Relaxed structures from a DFT study of interstitial O near the interface of monoclinic HfO2(001) on amorphous SiO2

They can include metastable forms and reference structures, such as a clean host or a free molecule. Learned potentials proposed many of the starting structures, and made any amorphous part.

A periodic cell (Hf50O179Si39, charge -2), relaxed in r2SCAN:
268
Lattice="11.4649 0 0 0.1224 11.5557 0 0 0 26.6217" pbc="T T T"
O 0.555 4.101 0.002
O 2.798 8.654 0.057
O 7.934 8.747 0.113
O 10.31 1.958 0.212
O 1.117 6.795 0.218
O 3.542 11.327 0.212
O 6.042 4.307 0.402
O 9.768 5.467 0.466
O 2.901 2.334 0.588
O 5.322 7.125 0.627
O 0.547 9.381 0.62
O 7.452 0.222 0.712
Hf 7.893 4.325 0.822
Hf 5.684 11.366 0.768
Hf 3.443 6.766 0.902
Hf 0.759 2.134 1.031
Hf 9.95 9.054 1.015
Hf 4.724 3.195 1.444
Hf 9.107 0.782 1.5
Hf 0.133 5.549 1.56
Hf 6.786 7.843 1.63
Hf 2.407 10.097 1.566
O 3.589 4.922 1.801
O 1.212 0.295 1.864
O 8.206 2.685 1.893
O 5.88 9.658 1.919
O 10.613 7.381 2.002
O 7.731 6.052 2.338
O 5.442 1.38 2.422
O 0.904 3.738 2.493
O 10.11 10.651 2.474
O 3.26 8.33 2.556
O 10.802 1.703 2.747
O 8.554 8.64 2.733
O 1.644 6.273 2.822
O 3.864 10.91 2.838
O 6.111 3.925 2.945
O 10.325 5.092 3.201
O 3.514 2.824 3.289
O 1.249 9.72 3.322
O 8.118 0.531 3.37
O 5.852 7.484 3.448
Hf 7.115 2.305 3.706
Hf 2.593 4.587 3.667
Hf 9.459 6.929 3.651
Hf 4.843 9.29 3.733
Hf 0.337 11.547 3.672
Hf 3.971 1.025 4.044
Hf 10.869 3.323 4.093
Hf 6.303 5.598 4.109
Hf 1.744 7.91 4.116
Hf 8.648 10.258 4.116
O 1.939 0.746 4.463
O 8.862 3.021 4.52
O 4.291 5.36 4.506
O 6.638 9.97 4.498
O 11.188 7.531 4.567
O 5.846 1.278 5.087
O 1.289 3.593 5.1
O 8.195 5.888 5.085
O 10.532 10.511 5.088
O 3.627 8.206 5.158
O 11.134 1.437 5.353
O 6.61 3.743 5.436
O 2.032 6.047 5.425
O 8.918 8.348 5.382
O 4.363 10.673 5.377
O 10.498 4.375 5.943
O 1.346 8.929 5.948
O 3.587 2.016 5.953
O 5.944 6.567 6.042
O 8.266 11.251 5.977
Hf 1.582 1.715 6.285
Hf 8.497 4.031 6.33
Hf 10.826 8.594 6.327
Hf 6.259 10.936 6.304
Hf 3.922 6.325 6.351
Hf 9.895 0.384 6.709
Hf 5.314 2.718 6.729
Hf 3.093 9.619 6.732
Hf 0.759 5.038 6.765
Hf 7.673 7.309 6.758
O 6.699 9.09 7.123
O 2.125 11.416 7.065
O 8.971 2.214 7.153
O 4.363 4.509 7.163
O 11.3 6.829 7.244
O 6.21 1.027 7.696
O 1.645 3.344 7.728
O 10.873 10.253 7.67
O 8.569 5.639 7.772
O 3.997 7.938 7.775
O 0.095 1.275 7.969
O 7.019 3.607 8.025
O 9.339 8.177 8.043
O 4.773 10.503 7.957
O 2.435 5.904 8.052
O 2 9.278 8.526
O 8.829 0.067 8.552
O 4.275 2.412 8.576
O 11.128 4.682 8.633
O 6.651 7.005 8.698
Hf 7.913 1.856 8.911
Hf 5.663 8.784 8.94
Hf 1.084 11.09 8.877
Hf 3.312 4.193 8.969
Hf 10.226 6.5 9.054
Hf 4.706 0.575 9.295
Hf 0.155 2.877 9.371
Hf 7.099 5.182 9.426
Hf 2.491 7.534 9.438
Hf 9.376 9.809 9.353
O 2.704 0.225 9.695
O 7.387 9.514 9.747
O 9.635 2.425 9.904
O 5.092 4.88 9.875
O 0.52 7.095 9.923
O 11.251 10.102 10.223
O 6.59 0.817 10.279
O 2.015 3.152 10.32
O 8.952 5.377 10.432
O 4.416 7.712 10.408
O 5.134 10.211 10.532
O 0.454 0.972 10.557
O 7.329 3.279 10.555
O 2.817 5.58 10.641
O 9.677 7.907 10.742
O 4.316 1.594 11.1
O 2.103 8.845 11.114
O 8.96 10.939 11.159
O 11.25 3.869 11.277
Hf 2.309 1.194 11.532
Hf 9.215 3.63 11.604
Hf 4.707 5.915 11.621
O 6.708 6.112 11.554
Hf 7.055 10.442 11.612
Hf 0.11 8.255 11.697
Hf 6.13 2.182 11.799
Hf 10.741 11.524 11.831
Hf 3.834 9.465 11.905
Hf 1.554 4.578 12.028
Hf 8.416 7.017 12.373
O 7.535 8.746 12.402
O 3.027 11.144 12.398
O 5.002 3.838 12.49
O 1.457 6.885 12.571
O 11.01 9.833 12.728
O 9.637 1.645 12.818
O 7.203 0.661 12.902
O 2.53 2.88 12.861
O 3.994 7.742 13.04
O 7.601 3.072 13.064
O 9.38 4.909 13.148
O 5.462 10.495 13.11
O 0.689 0.662 13.151
O 10.486 7.068 13.174
O 3.291 5.406 13.269
Si 3.993 3.089 13.541
O 4.756 1.582 13.64
Si 2.706 6.891 13.592
Si 8.244 1.704 13.655
O 0.504 4.784 13.679
Si 10.619 5.595 13.958
Si 5.016 0.032 14.257
O 1.591 9.82 14.278
O 8.081 6.911 14.374
Si 0.823 11.288 14.459
O 3.899 3.558 15.041
O 2.267 7.393 15.081
O 3.929 10.989 15.114
O 10.775 11.042 15.05
O 8.191 1.69 15.284
O 6.113 0.265 15.416
Si 1.573 8.788 15.54
O 8.915 9.137 15.54
O 10.505 5.483 15.58
O 1.519 0.41 15.712
Si 8.214 7.668 15.767
O 11.478 8.642 15.928
Si 10.315 9.79 15.983
Si 6.874 1.413 16.238
Si 2.882 11.106 16.32
O 5.989 2.777 16.443
O 6.755 7.819 16.433
Si 4.588 3.619 16.482
O 2.39 9.59 16.707
O 4.717 5.196 16.801
O 9.034 6.941 16.996
Si 10.29 5.937 17.114
O 3.501 2.978 17.476
O 10.198 10.355 17.477
O 3.398 0.314 17.583
O 7.204 0.812 17.702
O 0.121 6.71 17.713
O 4.57 7.751 17.682
Si 6.098 8.315 17.808
O 6.384 9.896 17.853
Si 4.171 6.197 17.96
O 10.05 4.73 18.216
O 2.589 6.107 18.18
Si 3.083 1.708 18.362
O 1.51 1.749 18.689
Si 7.048 11.102 18.704
Si 1.189 6.448 18.896
Si 10.072 10.619 19.051
O 6.633 7.699 19.227
O 4.942 5.685 19.282
O 10.771 0.396 19.422
O 8.482 10.738 19.381
O 4.024 1.785 19.654
Si 10.717 4.408 19.694
Si 0.397 1.503 19.845
O 0.675 5.179 19.755
O 5.935 11.383 19.831
O 1.311 7.719 19.873
O 10.761 9.406 19.866
O 10.999 2.853 19.974
Si 6.12 6.426 20.099
O 7.362 5.432 20.313
O 1.821 10.19 20.492
Si 0.692 9.016 20.601
Si 4.866 0.838 20.655
O 9.791 4.902 20.922
O 1.212 1.07 21.191
O 5.933 1.74 21.441
O 3.722 0.069 21.526
O 5.46 6.787 21.541
Si 8.321 5.032 21.559
Si 2.244 11.322 21.602
O 5.255 4.164 22.013
O 7.788 3.607 22.171
O 0.366 8.788 22.168
Si 6.296 2.98 22.401
Si 5.042 5.65 22.634
O 8.274 6.241 22.654
O 3.534 5.755 23.137
O 1.853 10.729 23.056
Si 0.691 9.662 23.511
O 6.102 2.374 23.886
O 6.048 5.772 23.896
Si 7.4 6.631 23.99
O 10.885 10.5 24.01
O 6.994 8.164 24.241
O 1.689 4.372 24.251
O 10.838 3.11 24.483
Si 3.154 4.995 24.54
O 8.351 10.25 24.524
O 9.278 1.058 24.586
O 1.165 8.624 24.646
O 3.634 1.329 24.679
O 10.899 5.679 24.719
Si 4.888 2.352 24.949
O 4.204 3.807 24.853
Si 9.676 11.059 24.927
Si 0.288 4.327 25.019
O 8.274 6.17 25.267
Si 7.263 9.368 25.322
Si 9.674 2.411 25.365
O 3.269 6.025 25.721
Si 9.831 6.367 25.719
O 8.464 3.372 25.753
O 5.97 10.202 25.754
O 1.215 1.107 25.913
O 10.253 7.896 25.939
Si 2.803 1.09 26.07
Si 1.248 8.297 26.227
O 5.348 1.851 26.431
O 9.923 10.87 26.523

A periodic cell (Hf50O179Si39), relaxed in HSE06:
268
Lattice="11.4649 0 0 0.1224 11.5557 0 0 0 26.6217" pbc="T T T"
O 10.521 1.79 0.141
O 0.534 4.123 0.075
O 2.896 8.656 0.096
O 7.961 8.803 0.063
O 3.451 11.339 0.105
O 1.203 6.768 0.222
O 6.086 4.169 0.34
O 9.694 5.532 0.42
O 2.791 2.315 0.518
O 0.617 9.338 0.551
O 7.467 0.215 0.653
O 5.474 7.027 0.72
Hf 5.691 11.404 0.703
Hf 3.572 6.792 0.936
Hf 10.013 9.06 0.981
Hf 0.79 2.234 1.235
Hf 7.713 4.44 1.241
Hf 9.113 0.804 1.438
Hf 4.697 3.183 1.424
Hf 0.208 5.607 1.606
Hf 2.422 10.107 1.567
Hf 6.839 7.982 1.659
O 1.216 0.333 1.804
O 3.604 4.918 1.784
O 8.211 2.623 1.881
O 5.867 9.714 1.893
O 10.606 7.337 1.951
O 5.451 1.429 2.388
O 7.749 6.149 2.441
O 10.14 10.693 2.401
O 0.929 3.776 2.56
O 3.287 8.352 2.574
O 8.625 8.667 2.712
O 10.821 1.754 2.751
O 3.874 10.95 2.797
O 6.255 3.995 2.867
O 1.678 6.277 2.853
O 10.316 5.1 3.169
O 8.153 0.539 3.325
O 3.532 2.846 3.251
O 1.26 9.747 3.287
O 5.891 7.56 3.471
Hf 0.22 0.007 3.667
Hf 7.142 2.282 3.714
Hf 2.631 4.614 3.721
Hf 9.492 6.955 3.689
Hf 4.851 9.332 3.75
Hf 3.975 1.04 4.049
Hf 1.779 7.943 4.144
Hf 8.669 10.285 4.116
Hf 10.86 3.359 4.16
Hf 6.318 5.675 4.173
O 1.942 0.781 4.429
O 8.863 3.041 4.518
O 4.326 5.383 4.502
O 11.224 7.561 4.543
O 6.661 10.011 4.474
O 5.858 1.299 5.061
O 1.307 3.636 5.117
O 8.222 5.926 5.104
O 10.551 10.55 5.053
O 3.652 8.246 5.168
O 11.157 1.468 5.343
O 6.614 3.769 5.408
O 2.073 6.076 5.427
O 8.957 8.374 5.369
O 4.383 10.711 5.355
O 3.598 2.046 5.916
O 10.502 4.403 5.946
O 1.367 8.963 5.928
O 8.286 11.279 5.945
O 5.964 6.59 6.049
Hf 1.598 1.736 6.295
Hf 10.853 8.616 6.339
Hf 6.284 10.956 6.306
Hf 8.489 4.053 6.353
Hf 3.938 6.353 6.387
Hf 9.909 0.415 6.719
Hf 5.322 2.745 6.733
Hf 0.78 5.063 6.796
Hf 7.703 7.344 6.79
Hf 3.114 9.652 6.753
O 2.142 11.44 7.048
O 8.978 2.234 7.139
O 6.718 9.115 7.11
O 4.375 4.53 7.155
O 11.32 6.855 7.234
O 10.884 10.27 7.647
O 6.215 1.043 7.673
O 1.654 3.352 7.723
O 8.575 5.654 7.769
O 4.006 7.955 7.774
O 4.791 10.514 7.938
O 0.11 1.285 7.954
O 7.03 3.619 8.005
O 2.455 5.912 8.048
O 9.359 8.19 8.03
O 8.84 0.082 8.528
O 4.286 2.427 8.549
O 2.016 9.298 8.514
O 11.155 4.702 8.617
O 6.672 7.029 8.683
Hf 7.919 1.868 8.911
Hf 5.676 8.8 8.946
Hf 1.095 11.108 8.879
Hf 3.33 4.204 8.982
Hf 10.236 6.51 9.067
Hf 4.709 0.592 9.295
Hf 0.165 2.891 9.38
Hf 7.104 5.202 9.442
Hf 9.385 9.825 9.362
Hf 2.498 7.55 9.459
O 2.712 0.254 9.671
O 7.397 9.538 9.73
O 9.644 2.436 9.876
O 5.1 4.889 9.87
O 0.533 7.098 9.924
O 11.263 10.13 10.206
O 6.594 0.841 10.264
O 2.026 3.178 10.313
O 8.968 5.378 10.4
O 4.433 7.734 10.395
O 7.345 3.288 10.54
O 5.146 10.226 10.519
O 0.471 0.989 10.551
O 2.84 5.599 10.643
O 9.699 7.915 10.725
O 4.324 1.618 11.074
O 2.119 8.829 11.111
O 8.977 10.946 11.142
O 11.258 3.87 11.256
Hf 2.326 1.207 11.531
O 6.72 6.114 11.518
Hf 9.223 3.623 11.592
Hf 4.716 5.921 11.633
Hf 7.069 10.456 11.607
Hf 0.122 8.248 11.71
Hf 6.135 2.197 11.802
Hf 10.761 11.529 11.835
Hf 3.86 9.463 11.904
Hf 1.561 4.589 12.036
O 3.028 11.137 12.347
Hf 8.416 7.027 12.38
O 7.526 8.753 12.371
O 5.014 3.855 12.495
O 1.468 6.871 12.579
O 11.024 9.832 12.712
O 9.64 1.647 12.8
O 7.211 0.668 12.885
O 2.547 2.887 12.851
O 7.62 3.068 13.047
O 4.013 7.702 13
O 9.353 4.941 13.09
O 5.462 10.506 13.092
O 0.695 0.651 13.155
O 10.487 7.067 13.166
O 3.29 5.386 13.277
Si 4.002 3.104 13.546
O 4.787 1.599 13.601
Si 8.254 1.702 13.65
Si 2.723 6.879 13.593
O 0.474 4.774 13.653
Si 10.592 5.582 13.933
Si 5.038 0.053 14.239
O 1.611 9.826 14.27
O 8.072 6.925 14.357
Si 0.828 11.281 14.469
O 3.898 3.507 15.06
O 2.316 7.41 15.067
O 10.788 11.013 15.062
O 3.925 11.061 15.079
O 8.204 1.679 15.272
O 6.138 0.256 15.391
O 10.422 5.397 15.533
Si 1.624 8.802 15.537
O 8.974 9.091 15.565
O 1.511 0.409 15.72
Si 8.218 7.653 15.767
O 11.544 8.641 15.951
Si 10.361 9.762 16.011
Si 6.895 1.39 16.238
Si 2.9 11.132 16.306
O 6.009 2.747 16.44
O 6.758 7.871 16.399
Si 4.615 3.59 16.49
O 2.458 9.604 16.683
O 4.772 5.17 16.765
O 8.994 6.859 16.977
Si 10.241 5.843 17.07
O 3.546 2.98 17.521
O 10.247 10.307 17.51
O 3.412 0.333 17.569
O 0.106 6.597 17.596
O 4.564 7.72 17.636
O 7.214 0.776 17.696
Si 6.077 8.314 17.776
Si 4.17 6.165 17.899
O 6.333 9.895 17.889
O 2.586 6.02 18.061
O 10.029 4.651 18.188
Si 3.091 1.703 18.377
O 1.518 1.731 18.701
Si 7.049 11.083 18.718
Si 1.188 6.381 18.764
Si 10.083 10.588 19.075
O 4.902 5.671 19.249
O 6.637 7.662 19.164
O 10.762 0.38 19.434
O 8.487 10.697 19.374
O 1.345 7.716 19.64
O 3.998 1.737 19.694
Si 10.716 4.374 19.661
O 0.658 5.177 19.702
Si 0.4 1.476 19.847
O 10.773 9.397 19.933
O 5.971 11.396 19.875
O 11.025 2.836 19.997
Si 6.105 6.404 20.024
O 7.323 5.384 20.247
Si 0.753 8.925 20.503
O 1.847 10.131 20.456
Si 4.845 0.799 20.688
O 9.772 4.88 20.874
O 1.202 1.007 21.195
O 5.864 1.726 21.514
Si 8.3 5.027 21.483
O 5.462 6.803 21.466
O 3.702 0.005 21.555
Si 2.222 11.25 21.581
O 5.232 4.185 22.022
O 0.585 8.49 22.058
O 7.76 3.627 22.152
Si 6.273 3.002 22.391
O 8.252 6.281 22.535
Si 5.044 5.698 22.573
O 1.742 10.63 23.019
O 3.555 5.821 23.123
Si 0.77 9.361 23.407
O 6.04 5.877 23.835
O 6.103 2.448 23.913
Si 7.403 6.714 23.862
O 10.789 9.847 23.912
O 7.068 8.26 24.156
O 10.142 0.717 24.341
O 1.761 4.568 24.385
O 11.199 3.012 24.455
O 8.293 10.437 24.494
O 3.561 1.437 24.602
Si 3.245 5.138 24.567
O 1.356 8.459 24.61
O 10.858 5.599 24.696
Si 9.823 10.777 24.793
Si 4.852 2.419 24.917
O 4.211 3.887 24.921
Si 0.355 4.363 25.079
O 8.282 6.226 25.121
Si 11.091 1.627 25.229
Si 7.276 9.436 25.272
Si 9.798 6.41 25.573
O 1.146 1.112 25.673
O 3.44 6.188 25.718
O 5.954 10.211 25.728
O 10.282 7.869 25.918
Si 2.779 1.111 25.985
Si 1.386 8.251 26.205
O 5.234 1.819 26.393
O 9.988 10.76 26.408
O 9.3 4.205 26.569

A periodic cell (Hf50O179Si39, net moment 2 μB), relaxed in HSE06:
268
Lattice="11.4649 0 0 0.1224 11.5557 0 0 0 26.6217" pbc="T T T"
O 10.493 1.84 0.133
O 0.536 4.086 0.069
O 2.877 8.647 0.105
O 7.946 8.83 0.108
O 3.458 11.331 0.119
O 1.182 6.747 0.228
O 6.088 4.275 0.347
O 2.782 2.299 0.54
O 9.676 5.363 0.546
O 0.595 9.325 0.528
O 7.452 0.27 0.636
Hf 5.691 11.399 0.696
O 5.433 7.043 0.761
Hf 3.531 6.783 0.965
Hf 10.005 9.023 0.991
Hf 0.777 2.234 1.244
Hf 7.824 4.461 1.222
Hf 9.125 0.783 1.425
Hf 4.684 3.167 1.435
Hf 0.134 5.595 1.6
Hf 2.406 10.098 1.571
Hf 6.824 7.979 1.677
O 1.199 0.32 1.801
O 3.612 4.897 1.782
O 8.317 2.675 1.864
O 5.865 9.732 1.901
O 10.648 7.373 2.029
O 5.453 1.436 2.382
O 10.131 10.694 2.416
O 7.755 6.168 2.452
O 0.906 3.78 2.561
O 3.28 8.357 2.582
O 8.617 8.672 2.728
O 10.821 1.746 2.758
O 6.296 4.004 2.82
O 1.684 6.271 2.839
O 3.856 10.952 2.804
O 3.53 2.842 3.24
O 10.319 5.113 3.231
O 8.135 0.55 3.299
O 1.245 9.737 3.286
O 5.888 7.57 3.491
Hf 0.213 0 3.672
Hf 7.144 2.292 3.706
Hf 2.616 4.621 3.717
Hf 9.49 6.97 3.714
Hf 4.841 9.339 3.756
Hf 3.968 1.038 4.054
Hf 1.766 7.933 4.146
Hf 8.662 10.297 4.114
Hf 10.857 3.355 4.173
Hf 6.321 5.676 4.167
O 1.936 0.781 4.431
O 8.857 3.032 4.527
O 4.325 5.38 4.49
O 6.654 10.02 4.477
O 11.225 7.548 4.585
O 5.859 1.311 5.051
O 1.304 3.634 5.117
O 8.215 5.925 5.118
O 10.543 10.552 5.06
O 3.643 8.247 5.17
O 11.154 1.465 5.351
O 6.605 3.772 5.392
O 2.071 6.069 5.426
O 8.953 8.379 5.381
O 4.379 10.716 5.361
O 3.594 2.044 5.915
O 1.362 8.967 5.933
O 8.279 11.295 5.939
O 10.497 4.385 5.968
O 5.959 6.587 6.049
Hf 1.593 1.734 6.3
Hf 6.282 10.955 6.309
Hf 8.481 4.053 6.357
Hf 3.936 6.352 6.383
Hf 10.851 8.614 6.354
Hf 9.903 0.415 6.725
Hf 5.318 2.747 6.73
Hf 0.774 5.062 6.803
Hf 7.697 7.341 6.796
Hf 3.107 9.649 6.757
O 8.971 2.233 7.146
O 6.715 9.117 7.114
O 2.139 11.44 7.055
O 4.368 4.529 7.153
O 11.319 6.853 7.251
O 6.207 1.044 7.671
O 1.649 3.35 7.726
O 10.877 10.273 7.656
O 8.57 5.651 7.777
O 4.001 7.952 7.776
O 4.786 10.512 7.943
O 0.104 1.283 7.96
O 7.02 3.619 8.001
O 2.45 5.909 8.05
O 9.354 8.186 8.041
O 8.825 0.076 8.529
O 4.279 2.425 8.548
O 2.01 9.294 8.518
O 11.153 4.701 8.628
O 6.663 7.026 8.685
Hf 7.91 1.865 8.913
Hf 1.088 11.105 8.886
Hf 3.323 4.201 8.984
Hf 5.667 8.799 8.95
Hf 10.231 6.506 9.078
Hf 4.701 0.59 9.297
Hf 0.158 2.887 9.386
Hf 7.098 5.2 9.446
Hf 9.377 9.824 9.368
Hf 2.489 7.546 9.464
O 2.705 0.25 9.677
O 7.391 9.528 9.739
O 9.636 2.43 9.881
O 5.094 4.886 9.871
O 0.527 7.094 9.934
O 11.255 10.127 10.211
O 6.585 0.836 10.264
O 2.019 3.174 10.316
O 8.961 5.37 10.405
O 4.425 7.73 10.399
O 7.336 3.284 10.54
O 5.138 10.221 10.523
O 0.465 0.985 10.557
O 2.833 5.594 10.644
O 9.693 7.907 10.738
O 4.316 1.614 11.077
O 2.11 8.825 11.117
O 8.968 10.944 11.146
O 11.251 3.862 11.263
Hf 2.319 1.202 11.537
O 6.714 6.112 11.524
Hf 9.215 3.618 11.596
Hf 4.709 5.916 11.635
Hf 7.061 10.449 11.613
Hf 0.114 8.241 11.72
Hf 6.128 2.192 11.803
Hf 10.753 11.525 11.84
Hf 3.851 9.458 11.908
Hf 1.552 4.585 12.041
Hf 8.41 7.022 12.394
O 7.522 8.749 12.384
O 3.019 11.132 12.353
O 5.008 3.85 12.495
O 1.461 6.861 12.58
O 11.011 9.828 12.716
O 9.632 1.641 12.806
O 7.202 0.664 12.887
O 2.54 2.883 12.856
O 7.612 3.063 13.049
O 4.003 7.698 13.006
O 9.347 4.934 13.096
O 5.454 10.501 13.093
O 0.686 0.641 13.161
O 10.483 7.059 13.183
O 3.285 5.38 13.277
Si 3.996 3.102 13.55
O 4.776 1.594 13.608
Si 2.714 6.871 13.596
Si 8.244 1.697 13.654
O 0.469 4.768 13.661
Si 10.584 5.571 13.946
Si 5.028 0.046 14.242
O 1.595 9.807 14.274
O 8.072 6.916 14.372
Si 0.816 11.265 14.472
O 3.9 3.518 15.061
O 2.298 7.392 15.072
O 3.917 11.044 15.078
O 10.777 11.003 15.068
O 8.191 1.674 15.276
O 6.129 0.246 15.393
O 10.41 5.37 15.545
Si 1.608 8.784 15.543
O 8.96 9.09 15.573
O 1.503 0.389 15.722
Si 8.223 7.643 15.783
O 11.529 8.632 15.967
Si 10.348 9.756 16.022
Si 6.884 1.38 16.242
Si 2.892 11.111 16.305
O 5.993 2.731 16.449
O 6.765 7.836 16.426
Si 4.601 3.576 16.499
O 2.452 9.583 16.683
O 4.77 5.148 16.802
O 9.024 6.868 16.99
Si 10.253 5.83 17.083
O 3.516 2.955 17.508
O 10.231 10.306 17.518
O 3.399 0.31 17.57
O 0.146 6.552 17.584
O 7.204 0.767 17.701
O 4.571 7.701 17.666
Si 6.082 8.304 17.793
Si 4.194 6.144 17.946
O 6.325 9.888 17.873
O 2.614 5.992 18.134
O 10.018 4.662 18.224
Si 3.062 1.681 18.369
O 1.489 1.701 18.695
Si 7.031 11.072 18.717
Si 1.196 6.36 18.788
Si 10.06 10.578 19.084
O 6.651 7.686 19.193
O 4.96 5.665 19.281
O 8.464 10.685 19.382
O 10.735 0.37 19.453
O 1.323 7.708 19.648
O 3.962 1.72 19.689
Si 10.708 4.368 19.694
O 0.65 5.17 19.733
Si 0.381 1.46 19.855
O 10.75 9.384 19.938
O 5.939 11.374 19.864
O 11.017 2.825 20.004
Si 6.137 6.43 20.068
O 7.372 5.443 20.327
Si 0.729 8.915 20.512
O 1.826 10.117 20.466
Si 4.819 0.787 20.677
O 9.785 4.853 20.932
O 1.187 0.993 21.202
O 5.848 1.735 21.465
O 5.473 6.829 21.501
Si 8.321 5.008 21.559
Si 2.205 11.235 21.59
O 3.808 11.551 21.56
O 5.222 4.204 22.005
O 0.552 8.482 22.066
O 7.74 3.595 22.162
Si 6.239 2.996 22.368
Si 5.043 5.708 22.585
O 8.298 6.197 22.683
O 1.726 10.61 23.028
O 3.551 5.843 23.127
Si 0.754 9.339 23.421
O 6.017 2.416 23.868
O 6.019 5.843 23.868
Si 7.407 6.627 23.983
O 10.787 9.825 23.965
O 7.114 8.187 24.241
O 10.135 0.705 24.355
O 11.231 2.989 24.44
O 1.717 4.656 24.369
O 8.289 10.415 24.508
O 3.526 1.424 24.624
Si 3.221 5.168 24.569
O 1.342 8.418 24.61
O 10.737 5.516 24.771
Si 9.813 10.769 24.818
Si 4.805 2.424 24.907
O 4.154 3.887 24.92
Si 0.34 4.359 25.081
Si 11.086 1.621 25.233
O 8.181 6.085 25.302
Si 7.281 9.416 25.299
O 1.124 1.086 25.707
O 3.437 6.197 25.734
O 5.954 10.202 25.728
Si 9.718 6.248 25.781
O 7.778 3.554 25.88
Si 2.757 1.095 26.008
O 10.182 7.753 26.01
Si 1.377 8.227 26.207
O 5.228 1.869 26.394
O 9.972 10.768 26.437
